Computed values

crystal & space group & case & functional & remark & result & experimental value \\
\hline
Ga4AlP2As3 & Imm2 & +2.4% biaxial strain in the (010) plane & r2SCAN & - & reciprocal of the direction-averaged inverse hole effective mass 0.185 m_0; median optical transition energy 4.512 eV; energy difference ΔE with respect to the unstrained lattice 12.86 meV per atom; average of the two in-plane principal stresses (tension taken as positive) 3.935 GPa & - \\
periclase (MgO) & - & - & rev-vdW-DF2 & - & maximum phonon frequency at Γ (simulation cell) 581.1 cm⁻¹ & - \\
Mg$_{2}$Mn$_{2}$S$_{3}$Se & #8 & +1% strain applied along the [001] axis & TASK & - & largest single-site spin moment (m$_{max}$) 4.509 μB & - \\
TaIr$_{2}$Al$_{3}$ & #123 & - & PET-OMat-S (machine-learned potential) & - & frequency of the lowest Γ-point optical mode (negative values denote imaginary frequencies) 85.07 cm⁻¹ & - \\
Co2In & P63/mmc & - & PBEsol & doubtful: the cell is unstable against strain in DFT & c$_{11}$ 141.4 GPa; c$_{12}$ 249.1 GPa; c$_{13}$ 66.99 GPa; c$_{33}$ 337.4 GPa; c$_{44}$ 6.28 GPa & - \\
SnMo$_{3}$Se$_{2}$Te$_{6}$ & #156 & - & r²SCAN+rVV10 & - & cell volume per atom 25.8 Å³/atom & - \\
B1 RbF & - & +2% strain applied along the [110] axis & GW (G₀W₀@PBEsol) & - & calculated E$_{gap}$ 9.00 eV & unstrained RbF (rock salt, Fm-3m): band gap = 10.3 eV (mostly low-temperature values) \\
CaAu$_{4}$In$_{2}$Sn & #166 & - & SOGGA & - & formation energy from the elements -0.32 eV atom⁻¹ & - \\
Cs2MnF6 & P-3m1 & - & LDA & doubtful & reciprocal of the direction-averaged inverse hole effective mass 8.068 m_0 & - \\
LaAu$_{2}$CuGa$_{2}$ & #164 & - & PET-OMat-S (machine-learned potential) & - & formation energy from the elements -0.51 eV atom⁻¹ & - \\
SrPd$_{5}$ & #216 & - & PET-OMat-S (machine-learned potential) & - & longitudinal sound speed in the polycrystalline material 3.946 km s⁻¹; polycrystalline transverse sound velocity 1.808 km s⁻¹; θ$_{D}$ from elastic constants 229.4 K & - \\
HfZrSeO$_{5}$ & #6 & -1.5% strain applied along the [010] axis & LDA & - & calculated E$_{gap}$ 0.69 eV & - \\